Simulation summary

* hexagonal BaAu$_5$ (space group P6/mmm): r²SCAN+rVV10 computed band gap 0.00 eV [lab value: band gap 0 eV (a metal, no gap)]